Simulation summary

| formula | symmetry | system | functional | remark | result |
|---|---|---|---|---|---|
| quartz (silica) | P3221, trigonal | Os-on-Si substitution (Os_Si), total magnetization (μB): 2 for q = 0, 3 for q = -1, metastable minimum for q = 0 | r²SCAN | such barriers missed their lab check, and real ones can be far lower | classical electron capture barrier at charge 0 from the configuration coordinate diagram 0.33 eV; Marcus barrier for conduction-band electron capture by the 0 charge state 0.36 eV; Marcus activation energy for hole capture by the defect in charge state -1 1.08 eV |
| monoclinic hafnium oxide | - | Bi-on-Hf substitution (Bi_Hf), spin state with total moment 0 μB for defect charge +1 and 1 μB for defect charge 0 | HSE06 | one charge is never the lowest (negative U); the host also self-traps holes; such barriers missed their lab check, and real ones can be far lower | classical hole capture barrier at charge 0 from the configuration coordinate diagram 0.35 eV; Marcus activation energy for hole capture by the defect in charge state 0 0.24 eV |
| diamond cubic silicon | Fd-3m, cubic | interstitial Os (Os_i), spin state with total moment 1 μB for defect charge +1 and 2 μB for defect charge 0 | HSE06 | from an extrapolated curve; such barriers missed their lab check, and real ones can be far lower | classical hole capture barrier at charge 0 from the configuration coordinate diagram 1.26 eV |
| monoclinic gallium oxide | - | As-on-O substitution (As_O), on O bonded to 4 Ga at 2.01 Å on average, magnetization 1 μB per cell at charge +4 and 0 μB per cell at charge +3 | DD-r2SCAN | it has rearranged away from the named sites; one charge is never the lowest (negative U); an unsure charge correction; one vibration describes it poorly; such barriers missed their lab check, and real ones can be far lower | classical electron capture barrier at charge +4 from the configuration coordinate diagram 1.05 eV; Marcus barrier for conduction-band electron capture by the +4 charge state 0.30 eV |